Formula	Case	Theory	Remark	Result
low-density amorphous structure of InGaZnO₄ at 5.53 grams per cubic centimetre	In atom (bonded to 5 O; 2.39 Å from the defect) at an O vacancy (charge 0; the missing O was bonded to 2 In and 2 Ga; nearest metals Ga at 1.7 Å, In at 1.8 Å, In at 2.4 Å, Ga at 2.5 Å and In at 3.3 Å)	r2SCAN	such values missed their lab check, which had only other elements; a learned potential made the glass	¹¹⁵In C_Q 304 MHz; electric field gradient asymmetry parameter 0.69
low quartz (silica)	Fe_Si, net magnetization 5 μB (q = -1), 4 μB (q = -2)	HSE06	-	configuration coordinate displacement ΔQ for the -1/-2 transition 2.23 amu^½ Å; ΔR_max between charge states -1 and -2 0.19 Å
HfO₂ in non-crystalline form	reaction Hf-O + HCl → Hf-Cl + H-O of one molecule with one Hf-O bond, reaction at one typical 2.12 Å bond, where the attacked Hf has 7 O ligands and the departing O binds 4 Hf at 97°, 103° and 104° to that bond	PBE0-D3(BJ) on r2SCAN+rVV10 geometries	a learned potential made the glass	computed E_g (Γ point, unreacted cell without the molecule) 6.33 eV
Si(111) with one Cl on every top Si atom after Cl→F exchange of 2.6 per nm²	removal of one surface atom as SiF2(g), periodic surface cell, 1.15 nm² in area	HSE06//r2SCAN+rVV10	not checked against measurements; an upper bound	lowest-energy removal cost among the sites examined, any ligands taken off the surface 5.40 eV